Calculated properties

TaZr2TiO8 in C2/m by GGA-PBEsol => mean distance from the Ta site to its 6 nearest neighbours 1.997 Å